Computed values

Formula, Symmetry, System, Theory, Remark, Result, measured
CaSi2, -, "thin (11-20)-oriented layer, about 8 Å thick, with Mg for the outermost Ca", DFT (PBEsol), -, work function Φ 4.66 eV, -
InBi, -, "(100) film, about 12 Å thick, with As for the outermost Bi", WC, -, work function Φ 4.15 eV, -
Bi2Ni2TiMg, No. 160, -, MACE-MPA-0 (machine-learned potential), -, minimum optical phonon frequency ω_min at the Γ point (imaginary modes negative) 65.39 cm⁻¹, -
PtSnSSe3, No. 156, "bismuth substituting for sulfur, 1 in 4", vdW-DF-C09, doubtful, electronic density of states near the Fermi level (within about 0.4 eV) 0.223 states/eV per atom, -
Cu, -, "thin (111)-oriented layer, about 10 Å thick, with Ni for the outermost Cu", DFT (PBEsol), doubtful, spin polarization near the Fermi level -45.03 %; maximum site-projected spin moment 0.320 μB, -
Ge2PBr, No. 31, "2D sheet, 1 layer", rev-vdW-DF2, -, CBM depth below vacuum 4.46 eV, -
Al2GaN3, No. 186, -, DFT (PBE), -, a 3.157 Å; lattice parameter c 15.30 Å, -
hexagonal InN, -, "(11-20) facet, 7.1 Å film", RPBE, -, theoretical band-gap energy 0.58 eV, bulk InN (P63mc): band gap = 0.7 eV (approximate)
VTiSi4, No. 22, "(110) facet, 4.0 Å film", DFT (PBEsol), -, average nearest-neighbour interatomic distance 2.483 Å; separation of the film's two opposite outermost atomic planes 2.330 Å; minimum distance between any two atoms 2.429 Å, -
PtK2S2, No. 12, "copper substituting for platinum, 1 in 7", DFT-LDA, -, total magnetic moment per cell 1.001 μB; maximum site-projected spin moment 0.309 μB, -
MnGe, P213, "(001) surface, 9.5 Å film", DFT (PBE), -, work function Φ 4.33 eV, -
CuPt-ordered In2PAs, -, "(11-20) facet, 6.3 Å film", PW91, -, E_vac − E_VBM 5.10 eV, -
rock-salt ZrN, Fm-3m, "(001) surface, 20.5 Å film", DFT (PBEsol), -, average nearest-neighbour interatomic distance 2.238 Å; separation of the film's two opposite outermost atomic planes 18.27 Å; minimum distance between any two atoms 2.133 Å, -
Pb2SSe, No. 166, -, MACE-MPA-0 (machine-learned potential), -, formation energy from the elements -0.56 eV per atom, -
AlSc2N3, No. 71, "(001) facet, 18.5 Å film", DFT (PBE), -, theoretical smallest direct gap 0.767 eV, -
TiH2, -, "thin (101)-oriented layer, about 8 Å thick, with F for the outermost H", DFT (PBE), -, height difference Δz between the highest and lowest atoms 7.477 Å; substituent–host nearest-neighbor distance in the film 2.136 Å, -